DFT results

VCo3Ga2 (P4/mmm) by vdW-DF2 (remark: doubtful: it includes the strain energy of another functional's geometry) => E_form 0.0 eV atom⁻¹
Ti3V (Cmcm) by PET-MAD-S 1.6 (machine-learned potential) => E_form 0.1 eV atom⁻¹
Sc6Ag5Sn (Immm) by r²SCAN => E_form -0.4 eV atom⁻¹
monoclinic Au₅InSb₂ (P2₁/m) by PBEsol => E_form 0.0 eV atom⁻¹
Ta5Mn4Rh (P4/mmm) by MACE-MPA-0 (machine-learned potential) => E_form -0.3 eV atom⁻¹
monoclinic Zn₆Au₂Ir (C2/m) by SOGGA (remark: doubtful: it includes the strain energy of another functional's geometry) => E_form -0.2 eV atom⁻¹
orthorhombic BiGa₂SbO₈ (Cmmm) by N12 (remark: doubtful: it includes the strain energy of another functional's geometry) => E_form -1.5 eV atom⁻¹
YbCd2 (P63/mmc) by optPBE-vdW (remark: doubtful: it includes the strain energy of another functional's geometry) => E_form -0.4 eV atom⁻¹
tetragonal HgPdCs₂Cl₆ (I4/mmm) by HSE06 => E_form -1.3 eV atom⁻¹
Sc3ZnN (Imma) by HSE06 => E_form -1.1 eV atom⁻¹
orthorhombic Sr₂Ba₂SeTe₃ (Cmmm) by LAK => E_form -2.0 eV atom⁻¹
rhombohedral Mg₃V₂O₈ (magnesium orthovanadate) (R3̄m) by r²SCAN => E_form -2.7 eV atom⁻¹
tetragonal Al₂CoRu₂ (I4/mmm) by LDA => E_form -0.2 eV atom⁻¹
tetragonal CuRh₅ (P4/mmm) by PBEsol => E_form 0.0 eV atom⁻¹
rhombohedral Sn₂Te₃ (R3̄m), 2D slab, number of layers: 1 by PET-OMAD-S (machine-learned potential) (remark: doubtful: it includes the strain energy of another functional's geometry) => E_form -0.2 eV atom⁻¹
monoclinic Pd₄Fe₂SeS₃ (Cm) by PBEsol => E_form -0.4 eV atom⁻¹
rhombohedral Be₃Ba₃AsP₂H₃ (R3) by revTPSS => E_form -0.8 eV atom⁻¹
trigonal IrRuMoO₆ (P3m1) by PBEsol => E_form -1.0 eV atom⁻¹
tetragonal CuAg₂Mg (I4/mmm) by PET-MAD-S 1.6 (machine-learned potential) => E_form -0.1 eV atom⁻¹
orthorhombic Sn₃GeS₄Se₄ (P222) by LDA => E_form -0.3 eV atom⁻¹
Mo2STe2Se (Pm) by LDA (remark: doubtful: it includes the strain energy of another functional's geometry) => E_form -0.5 eV atom⁻¹
rhombohedral Cr₆Ta₇ (R3̄m) by r2SCAN+rVV10 => E_form 0.1 eV atom⁻¹
orthorhombic RuB (ruthenium monoboride) (Immm) by HSE06 (remark: doubtful: it includes the strain energy of another functional's geometry) => E_form -0.4 eV atom⁻¹
Ta4NbPt (Amm2) by MACE-MPA-0 (machine-learned potential) => E_form -0.3 eV atom⁻¹
orthorhombic Al₇Cu₂Ni₃PtCo (Amm2) by PET-OMat-S (machine-learned potential) => E_form -0.6 eV atom⁻¹
tetragonal CaWO₄ (calcium tungstate) (I4₁/amd) by LAK (remark: doubtful: it includes the strain energy of another functional's geometry) => E_form -2.9 eV atom⁻¹ [lab value: CaWO4 (I41/a): formation enthalpy -387 kcal/mol (298 K)]
trigonal NiPdCo₄ (P3m1) by r²SCAN => E_form 0.0 eV atom⁻¹
tetragonal Ga₂SbBi (I4̄2d) by HSE06 (remark: doubtful: it includes the strain energy of another functional's geometry) => E_form -0.1 eV atom⁻¹
tetragonal In₃TiZr₄ (I4/mmm) by r2SCAN+SOC (remark: doubtful: it includes the strain energy of another functional's geometry) => E_form -0.3 eV atom⁻¹
cubic InZnAuSc (F4̄3m) by r²SCAN => E_form -0.5 eV atom⁻¹
tetragonal Al₂Ag₂Y (P4/nmm) by LDA (remark: doubtful: it includes the strain energy of another functional's geometry) => E_form -0.4 eV atom⁻¹
hexagonal SnAgY (P6₃mc) by WC (remark: doubtful: it includes the strain energy of another functional's geometry) => E_form -0.7 eV atom⁻¹